Fe<sub>2</sub>CuSe<sub>3</sub> in Pnma, orthorhombic by r2SCAN -> calculated band gap 0.62 eV
KTO (KTaO<sub>3</sub>) in Pm-3m, cubic by G0W0 with spin-orbit coupling -> calculated band gap 3.74 eV; vs expt.: band gap 3.5 eV (perovskite, approximate)
ZnRb<sub>2</sub>SiTe<sub>4</sub> in I-42m, tetragonal by HSE06 -> calculated band gap 1.95 eV
KLuMg6S8 in Fm-3m by HSE06 -> calculated band gap 3.28 eV
Ti2Nb3Co4CuGe4Si in I-4m2 by r2SCAN -> calculated band gap 0.70 eV
GeTe<sub>3</sub>O<sub>8</sub> in Ia-3, cubic by r2SCAN -> calculated band gap 3.82 eV
BeAc<sub>2</sub>O<sub>4</sub> in P2<sub>1</sub>/c, monoclinic by HSE06 -> calculated band gap 5.48 eV
MgAs<sub>4</sub> in P2<sub>1</sub>/c, monoclinic by HSE06 -> calculated band gap 0.67 eV
LaAgTi2O6 in R32 by r2SCAN -> calculated band gap 1.78 eV
Al<sub>2</sub>BeSiN<sub>4</sub> in I-4, tetragonal by HSE06 -> calculated band gap 4.68 eV
GaZnDy in P6<sub>3</sub>mc, hexagonal by r2SCAN (remark: 4f levels left out) -> calculated band gap 0.00 eV
AlSi<sub>4</sub>C<sub>4</sub>N in Pmc2<sub>1</sub>, orthorhombic by HSE06 -> calculated band gap 3.29 eV
Ca<sub>8</sub>Li<sub>2</sub>O<sub>9</sub> in R-3m, rhombohedral by r2SCAN -> calculated band gap 4.29 eV
RaGeO<sub>3</sub> in P2<sub>1</sub>2<sub>1</sub>2<sub>1</sub>, orthorhombic by DD-r²SCANH with spin-orbit coupling -> calculated band gap 6.75 eV
Sr3PbSeS3 in Pm-3m by r²SCAN+rVV10 -> calculated band gap 1.75 eV
CsTeO<sub>2</sub>F in Cm, monoclinic by HSE06 -> calculated band gap 3.21 eV